Computed values

Ge3TeSe2 (space group P3m1) was studied in vdW-DF3-opt2, where its mass per unit volume equals 5.73 g/cm³ and its energy relative to competing phases equals 8 meV per atom.

Within DFT (r2SCAN), V5Sn (space group Cmmm) is found to have a mass per unit volume of 7.06 g/cm³, an energy relative to competing phases of 37 meV per atom, a cohesive energy of 4.50 eV/atom and a DOS at the Fermi level of 0.92 per eV per atom.

Within DFT (r2SCAN), Al8As7N (space group F-43m) is found to have a mass per unit volume of 3.74 g/cm³, an energy relative to competing phases of 166 meV per atom and a cohesive energy of 3.94 eV/atom.

Within DFT (r2SCAN), SrMnSi2 (space group Cmcm) is found to have a mass per unit volume of 4.05 g/cm³, an energy relative to competing phases of 31 meV per atom, a cohesive energy of 4.01 eV/atom and a DOS at the Fermi level of 0.37 per eV per atom.

Within r2SCAN+rVV10, AgAlP2S6 (space group C2) is found to have a mass per unit volume of 3.19 g/cm³, an energy relative to competing phases of -14 meV per atom and a cohesive energy of 3.77 eV/atom.

Pd4GaGe3 (space group Cm) was studied in DFT (r2SCAN), where its mass per unit volume equals 9.03 g/cm³, its energy relative to competing phases equals 106 meV per atom, its cohesive energy equals 4.23 eV/atom and its DOS at the Fermi level equals 0.32 per eV per atom.

Within r2SCAN+rVV10, Ag16PtIn15Te24Se8 (space group P1) is found to have a mass per unit volume of 6.02 g/cm³, an energy relative to competing phases of 41 meV per atom, a cohesive energy of 3.11 eV/atom and a DOS at the Fermi level of 0.00 per eV per atom.

Re2N (space group P63/mmc) was studied in DFT (r2SCAN), where its mass per unit volume equals 18.74 g/cm³, its cohesive energy equals 6.68 eV/atom and its DOS at the Fermi level equals 0.33 per eV per atom.

SrCaYRuO6 (space group P21) was studied in DFT (r2SCAN), where its mass per unit volume equals 5.20 g/cm³, its energy relative to competing phases equals 17 meV per atom and its cohesive energy equals 5.86 eV/atom.

Within r2SCAN+rVV10, ZnBeSe2 (space group P-4m2) is found to have a mass per unit volume of 4.91 g/cm³, an energy relative to competing phases of 26 meV per atom and a cohesive energy of 3.60 eV/atom.

Within DFT (r2SCAN), KGe2N3 (space group Cmc21) is found to have a mass per unit volume of 4.80 g/cm³, an energy relative to competing phases of -69 meV per atom and a cohesive energy of 4.09 eV/atom.

CuCd2(PO4)2 (space group P-1) was studied in r2SCAN+U, where its mass per unit volume equals 4.84 g/cm³ and its energy relative to competing phases equals -16 meV per atom.